When HCOOH* dissociation into COOH* + H* on the Rh(111) surface at an acac coverage of 1.9 nm⁻² (1.57 nm² cell, acac: acetylacetonate) is calculated with harmonic transition-state theory on rev-vdW-DF2 (remark: this method missed its lab check on clean surfaces' barriers), the log10 of the forward rate constant in s⁻¹ (200 °C) is 9.5, the log10 of the forward rate constant in s⁻¹ (300 °C) is 10.0, the log10 of the forward rate constant in s⁻¹ (400 °C) is 10.4 and the log10 of the backward rate constant in s⁻¹ (300 °C, per site at unit coverages) is 3.0.
We ran harmonic transition-state theory on rev-vdW-DF2 on SiH2I2* dissociating to SiHI2* + H* on Ni/Si-terminated NiSi(111) at 1.9 Me-amd/nm² (1.54 nm² cell, Me-amd: N,N'-dimethylacetamidinate) (remark: this method missed its lab check on clean surfaces' barriers; a pose with a barely broken bond is lower; an adsorbed state may be short-lived; it may split as it lands; the layer rearranges into a higher form than its reference, and a lower one may exist; the search may have missed a lower arrangement of the layer; getting through the layer probably has a higher barrier; only an estimate, as no saddle converged) and found that its log10 of the forward rate constant in s⁻¹ (200 °C) is 11.5, its log10 of the forward rate constant in s⁻¹ (300 °C) is 11.8 and its log10 of the forward rate constant in s⁻¹ (400 °C) is 12.0.
When BH3* dissociation into BH2* + H* on the Ru(10-15) surface at an acac coverage of 1.8 nm⁻² (1.69 nm² cell, acac: acetylacetonate) is calculated with harmonic transition-state theory on r²SCAN+rVV10//rev-vdW-DF2 (remark: the same calculation in rev-vdW-DF2 missed its lab check on clean surfaces' barriers; the barrier may be too high, as the path starts above the reactants' lowest state), the log10 of the forward rate constant in s⁻¹ (200 °C) is 9.9, the log10 of the forward rate constant in s⁻¹ (300 °C) is 10.5, the log10 of the forward rate constant in s⁻¹ (400 °C) is 10.9 and the log10 of the backward rate constant in s⁻¹ (300 °C, per site at unit coverages) is 2.2.
We ran harmonic transition-state theory on rev-vdW-DF2 on the reaction Ti(CH3)Cl2* → TiCl2* + CH3* on Si/Ti-terminated C54-TiSi2(131) (axes a < b < c) (remark: this method missed its lab check on barriers) and found that its log10 of the forward rate constant in s⁻¹ (200 °C) is 8.6, its log10 of the forward rate constant in s⁻¹ (300 °C) is 9.2, its log10 of the forward rate constant in s⁻¹ (400 °C) is 9.6 and its log10 of the backward rate constant in s⁻¹ (300 °C, per site at unit coverages) is 8.9.
We ran harmonic transition-state theory on RPBE//rev-vdW-DF2 on the reaction cyclo[CH(CH3)CH2CH2CH2CH2]* → cyclo[C(CH3)CH2CH2CH2CH2]* + H* on Si-terminated HfSi(210) (axes b < c < a) (remark: the reactant is unbound in this method, so this means little) and found that its log10 of the forward rate constant in s⁻¹ (200 °C) is -0.8, its log10 of the forward rate constant in s⁻¹ (300 °C) is 1.5 and its log10 of the forward rate constant in s⁻¹ (400 °C) is 3.0.
When the reaction IrCp(CO)2* + O* → Ir(CO)2* + cyclo[CH(O)CHCHCHCH]* on Ir(211) precovered with 7.7 O per nm² (supercell area of 1.82 nm²) is calculated with harmonic transition-state theory on rev-vdW-DF2 (remark: this method missed its lab check on clean surfaces' barriers; an adsorbed state may be short-lived; a lower path, on which other bonds change too, may exist; only an estimate, as no saddle converged; may be too fast, as any rise to the separated fragments isn't counted), the log10 of the forward rate constant in s⁻¹ (200 °C, per site at unit coverages) is -12.7, the log10 of the forward rate constant in s⁻¹ (300 °C, per site at unit coverages) is -8.1 and the log10 of the forward rate constant in s⁻¹ (400 °C, per site at unit coverages) is -4.9.
When the reaction Al(CH3CH(CH2)CH3)3Cl* + Cu* → Al(CH3CH(CH2)CH3)2Cl* + Cu(CH3CH(CH2)CH3)* on Al/Cu-terminated θ-CuAl2(101) is calculated with harmonic transition-state theory on r²SCAN+rVV10//rev-vdW-DF2 (remark: the same calculation in rev-vdW-DF2 missed its lab check on barriers; only an estimate, as no saddle converged), the log10 of the forward rate constant in s⁻¹ (200 °C, per site at unit coverages) is 7.4, the log10 of the forward rate constant in s⁻¹ (300 °C, per site at unit coverages) is 8.4 and the log10 of the forward rate constant in s⁻¹ (400 °C, per site at unit coverages) is 9.2.
We ran harmonic transition-state theory on optB88-vdW//rev-vdW-DF2 on Me-amd loss from adsorbed Al(Me-amd)(C2H5) on Al-terminated NiAl(100), giving adsorbed Al(C2H5) and adsorbed Me-amd (Me-amd: N,N'-dimethylacetamidinate) (remark: the same calculation in rev-vdW-DF2 missed its lab check on barriers) and found that its log10 of the forward rate constant in s⁻¹ (200 °C) is 4.8, its log10 of the forward rate constant in s⁻¹ (300 °C) is 6.4, its log10 of the forward rate constant in s⁻¹ (400 °C) is 7.6 and its log10 of the backward rate constant in s⁻¹ (300 °C, per site at unit coverages) is 4.4.
We ran harmonic transition-state theory on r²SCAN+rVV10//rev-vdW-DF2 on the reaction CH3O* → HCHO* + H* on Hf/N-terminated HfN(100) (remark: the same calculation in rev-vdW-DF2 missed its lab check on barriers) and found that its log10 of the forward rate constant in s⁻¹ (200 °C) is -1.8, its log10 of the forward rate constant in s⁻¹ (300 °C) is 0.6, its log10 of the forward rate constant in s⁻¹ (400 °C) is 2.3 and its log10 of the backward rate constant in s⁻¹ (300 °C, per site at unit coverages) is 1.2.
When the reaction CHOH* → HCO* + H* on Mo/Si-terminated tetragonal MoSi2(110) is calculated with harmonic transition-state theory on RPBE//rev-vdW-DF2, the log10 of the forward rate constant in s⁻¹ (200 °C) is 9.4, the log10 of the forward rate constant in s⁻¹ (300 °C) is 10.0, the log10 of the forward rate constant in s⁻¹ (400 °C) is 10.5 and the log10 of the backward rate constant in s⁻¹ (300 °C, per site at unit coverages) is 1.5.
When breakdown of Al(CH3)3* into Al(CH3)2* and CH3* on an Mo(110) surface carrying a preadsorbed O layer of 6.2 atoms per nm² (supercell area of 1.12 nm²) is calculated with harmonic transition-state theory on RPBE//rev-vdW-DF2 (remark: an adsorbed state may be short-lived; may be too fast, as any rise to the separated fragments isn't counted), the log10 of the forward rate constant in s⁻¹ (200 °C) is 12.4, the log10 of the forward rate constant in s⁻¹ (300 °C) is 12.5 and the log10 of the forward rate constant in s⁻¹ (400 °C) is 12.6.
When NH2* dissociation to NH* + H* on the (110) face of Al-terminated D0₂₃ (ZrAl3-type) ZrAl3 is calculated with harmonic transition-state theory on RPBE//rev-vdW-DF2, the log10 of the forward rate constant in s⁻¹ (200 °C) is -1.4, the log10 of the forward rate constant in s⁻¹ (300 °C) is 1.2, the log10 of the forward rate constant in s⁻¹ (400 °C) is 3.0 and the log10 of the backward rate constant in s⁻¹ (300 °C, per site at unit coverages) is 3.1.